* bare bixbyite In2O3(111), ligand transfer O* + SF4 → O-SF3* + F*, which hands F to a top In atom (originally bonded to 5 O), 1.78 nm² cell: transition-state theory on ωB97M-V//r2SCAN+rVV10 (remark: not checked against measurements; a lower path may exist; the ligand ends on another atom) log10 of the rate constant (s⁻¹) from the adsorbed state at 150 °C 11.0, log10 of the rate constant (s⁻¹) from the adsorbed state at 250 °C 11.2, log10 of the rate constant (s⁻¹) from the adsorbed state at 350 °C 11.4
* bare amorphous HfO2, ligand transfer O* + TiF4 → O-TiF3* + F*, which hands F to a top Hf atom (originally bonded to 5 O), 1.19 nm² cell: transition-state theory on rev-vdW-DF2//r2SCAN+rVV10 (remark: not checked against measurements; a higher saddle may lie on the way; a ligand has nearly transferred in the adsorbed state; one patch of a glass that a learned potential made) log10 of the rate constant (s⁻¹) from the adsorbed state at 150 °C 2.1, log10 of the rate constant (s⁻¹) from the adsorbed state at 250 °C 4.1, log10 of the rate constant (s⁻¹) from the adsorbed state at 350 °C 5.5
* otherwise clean Si(001)-2×1, strained by +3.0% in its plane, reaction H* + H* → H2(g) (recombinative desorption) at the two atoms of one dimer (Si-H and Si-H), 2.51 nm² cell: transition-state theory on RPBE//r2SCAN+rVV10 (remark: r2SCAN+rVV10 missed its lab check on barriers) decadic logarithm of the kinetic constant for passing over the barrier, k in s⁻¹, at 400 °C -3.4, decadic logarithm of the kinetic constant for passing over the barrier, k in s⁻¹, at 600 °C 0.5, decadic logarithm of the kinetic constant for passing over the barrier, k in s⁻¹, at 800 °C 2.9, decadic logarithm of the kinetic constant for passing over the barrier, k in s⁻¹, at 1000 °C 4.6
* alpha-cristobalite SiO2 (101) surface, single silanol coverage 4.9 /nm², reaction O-WF5* + H2O + H2O → O-WF4(OH)* + HF + H2O (co-reactant's ligand exchange; following O-H* + WF6 → O-WF5* + HF; the grafted W is bonded to one O of the surface), 1.63 nm² cell: transition-state theory on RPBE//r2SCAN+rVV10 (remark: r2SCAN+rVV10 missed its lab check on barriers; the products lie above the transition state) log10 of the rate constant in s⁻¹ from the adsorbed state at 100 °C -1.9, log10 of the rate constant in s⁻¹ from the adsorbed state at 200 °C 0.9, log10 of the rate constant in s⁻¹ from the adsorbed state at 300 °C 2.8, log10 of the rate constant in s⁻¹ from the adsorbed state at 400 °C 4.1
* otherwise clean Ge(001)-2×1 with in-plane strain ε∥ = +1.5%, reaction BH2* → BH* + H* (decomposition of an adsorbed fragment; the group's H moves to a surface Ge atom that is three or more bonds from its site, and its B atom bonds to a surface Ge atom that is bonded to its site) at the two atoms of one dimer (Ge-BH2 and Ge-H), 2.64 nm² cell: transition-state theory on r2SCAN+rVV10 (remark: this method missed its lab check on barriers; the surface rearranged as it relaxed) decadic logarithm of the kinetic constant for passing over the barrier, k in s⁻¹, at 300 °C -1.2, decadic logarithm of the kinetic constant for passing over the barrier, k in s⁻¹, at 400 °C 0.9, decadic logarithm of the kinetic constant for passing over the barrier, k in s⁻¹, at 500 °C 2.5
* 4H-SiC(000-1) with bilayer-height steps and H termination away from the reaction site, reaction F* + H* → HF(g) (recombinative desorption) at an atom of a step's edge and a top atom bonded to it (Si-F and C-H), 2.62 nm² cell: transition-state theory on HSE06-D3(BJ)//r2SCAN+rVV10 (remark: r2SCAN+rVV10 missed its lab check on barriers; the products lie above the transition state; the saddle may be that of another motion) decadic logarithm of the kinetic constant for passing over the barrier, k in s⁻¹, at 1100 °C -0.3, decadic logarithm of the kinetic constant for passing over the barrier, k in s⁻¹, at 1350 °C 2.0, decadic logarithm of the kinetic constant for passing over the barrier, k in s⁻¹, at 1600 °C 3.7
* TiN(111), with a full layer of NH in the places of the next N, reaction N-H* + HfCl4 → N-HfCl3* + HCl (first ligand exchange), 0.93 nm² cell: transition-state theory on r2SCAN+rVV10 (remark: this method missed its lab check on barriers) log10 of the rate constant in s⁻¹ from the adsorbed state at 100 °C 9.3, log10 of the rate constant in s⁻¹ from the adsorbed state at 200 °C 10.1, log10 of the rate constant in s⁻¹ from the adsorbed state at 300 °C 10.6, log10 of the rate constant in s⁻¹ from the adsorbed state at 400 °C 11.0
* β-phase Ga2O3(010) surface after hydroxylation, with areal densities of 5.8 nm⁻² for terminal OH and 5.8 nm⁻² for bridging OH, reaction O-H* + O-Sn(NMe2)3* → (O)2Sn(NMe2)2* + HNMe2 (later ligand exchange; following O-H* + Sn(NMe2)4 → O-Sn(NMe2)3* + HNMe2; the grafted Sn is bonded to one O and one OH of the surface), 1.37 nm² cell: transition-state theory on ωB97M-V//r2SCAN+rVV10 (remark: r2SCAN+rVV10 missed its lab check on barriers; a higher saddle may lie on the way; the products lie above the transition state) log10 of the rate constant in s⁻¹ from the start of the path at 100 °C 8.9, log10 of the rate constant in s⁻¹ from the start of the path at 200 °C 9.7, log10 of the rate constant in s⁻¹ from the start of the path at 300 °C 10.1, log10 of the rate constant in s⁻¹ from the start of the path at 400 °C 10.5
* β-phase Si3N4(0001) with surface group densities of 6.0 nm⁻² (NH2) and 6.0 nm⁻² (NH), reaction N-Hf(NMe2)3* + N2H4 → N-Hf(NMe2)2(NHNH2)* + HNMe2 (co-reactant's ligand exchange; following N-H* + Hf(NMe2)4 → N-Hf(NMe2)3* + HNMe2; the grafted Hf is bonded to one NH and one NH2 of the surface), 1.50 nm² cell: transition-state theory on HSE06-D3(BJ)//r2SCAN+rVV10 (remark: r2SCAN+rVV10 missed its lab check on barriers; a higher saddle may lie on the way) log10 of the rate constant in s⁻¹ from the adsorbed state at 100 °C -2.1, log10 of the rate constant in s⁻¹ from the adsorbed state at 200 °C 1.1, log10 of the rate constant in s⁻¹ from the adsorbed state at 300 °C 3.2, log10 of the rate constant in s⁻¹ from the adsorbed state at 400 °C 4.7
* OH-terminated amorphous Ta2O5 (4.7 OH/nm²), reaction O-H* + Ti(OiPr)4 → O-Ti(OiPr)3* + iPrOH (first ligand exchange), 1.27 nm² cell: transition-state theory on rev-vdW-DF2//r2SCAN+rVV10 (remark: r2SCAN+rVV10 missed its lab check on barriers; one patch of a glass that a learned potential made; the products lie above the transition state) log10 of the rate constant in s⁻¹ from the adsorbed state at 100 °C 5.6, log10 of the rate constant in s⁻¹ from the adsorbed state at 200 °C 7.1, log10 of the rate constant in s⁻¹ from the adsorbed state at 300 °C 8.1, log10 of the rate constant in s⁻¹ from the adsorbed state at 400 °C 8.8
* otherwise clean Si(001)-(2×1) with a Ge top layer, reaction GeH2* → Ge* + H2(g) (elimination from an adsorbed fragment; the group's H leaves with one of its own H atoms) bridging the two atoms of one dimer (Ge and Ge), 2.36 nm² cell: transition-state theory on rev-vdW-DF2//r2SCAN+rVV10 (remark: not checked against measurements; the surface rearranged as it relaxed) decadic logarithm of the kinetic constant for passing over the barrier, k in s⁻¹, at 400 °C 6.7, decadic logarithm of the kinetic constant for passing over the barrier, k in s⁻¹, at 600 °C 8.1, decadic logarithm of the kinetic constant for passing over the barrier, k in s⁻¹, at 800 °C 9.1, decadic logarithm of the kinetic constant for passing over the barrier, k in s⁻¹, at 1000 °C 9.7
* clean rhodium (111) surface, reaction C5H5* + H* → CpH (ligand's removal by adsorbed hydrogen; following CpH → C5H5* + H*), 0.99 nm² cell: transition-state theory on RPBE//r2SCAN+rVV10 (remark: not checked against measurements; its electronic state is in doubt; r2SCAN+rVV10's magnetism here may be an artefact; the products lie above the transition state) decadic logarithm of the kinetic constant for passing over the barrier, k in s⁻¹, at 100 °C 1.2, decadic logarithm of the kinetic constant for passing over the barrier, k in s⁻¹, at 200 °C 3.8, decadic logarithm of the kinetic constant for passing over the barrier, k in s⁻¹, at 300 °C 5.4, decadic logarithm of the kinetic constant for passing over the barrier, k in s⁻¹, at 400 °C 6.6
* clean Ga-adatom GaN(000-1)-(2×2) surface, reaction NH3(g) → NH2* + H* (dissociative adsorption; NH2 goes to the Ga adatom and H to the N rest atom) at an adatom and the nearest rest atom (bare Ga and bare N), 1.05 nm² cell: transition-state theory on HSE06-D3(BJ)//r2SCAN+rVV10 (remark: r2SCAN+rVV10 missed its lab check on barriers) log10 of the rate constant in s⁻¹ from the adsorbed state at 700 °C 11.6, log10 of the rate constant in s⁻¹ from the adsorbed state at 900 °C 11.7, log10 of the rate constant in s⁻¹ from the adsorbed state at 1100 °C 11.8
* H-covered Si(001)-2×1, with one Sb atom in the nearest like top site that isn't bonded to the site, reaction H* + H* → H2(g) (recombinative desorption) at neighbouring atoms of two dimers in one row (Si-H and Si-H), no H on Sb, 2.36 nm² cell: transition-state theory on ωB97M-V//r2SCAN+rVV10 (remark: r2SCAN+rVV10 missed its lab check on barriers) decadic logarithm of the kinetic constant for passing over the barrier, k in s⁻¹, at 400 °C -6.9, decadic logarithm of the kinetic constant for passing over the barrier, k in s⁻¹, at 600 °C -2.0, decadic logarithm of the kinetic constant for passing over the barrier, k in s⁻¹, at 800 °C 1.0, decadic logarithm of the kinetic constant for passing over the barrier, k in s⁻¹, at 1000 °C 3.1
* clean (110) surface of GaSb, reaction P (adatom) + Sb (top layer) → P (top layer) + Sb (adatom) (an adatom's exchange into the top layer), 1.58 nm² cell: transition-state theory on r2SCAN+rVV10 (remark: not checked against measurements; a lower path may exist) decadic logarithm of the kinetic constant for passing over the barrier, k in s⁻¹, at 400 °C 8.5, decadic logarithm of the kinetic constant for passing over the barrier, k in s⁻¹, at 550 °C 9.2, decadic logarithm of the kinetic constant for passing over the barrier, k in s⁻¹, at 700 °C 9.7
* H-covered silicon (001) surface with 2×1 periodicity, apart from the reaction site, containing one Ga atom in the nearest like top-layer site not bonded to the reaction site, reaction SiH2Cl2(g) → SiH2Cl* + Cl* (dissociative adsorption) at the two atoms of one dimer (bare Si and bare Si), no H on Ga, 2.36 nm² cell: transition-state theory on HSE06-D3(BJ)//r2SCAN+rVV10 with a ωB97M-V cluster correction (remark: r2SCAN+rVV10 missed its lab check on barriers) log10 of the rate constant in s⁻¹ from the adsorbed state at 800 °C 11.2, log10 of the rate constant in s⁻¹ from the adsorbed state at 1000 °C 11.3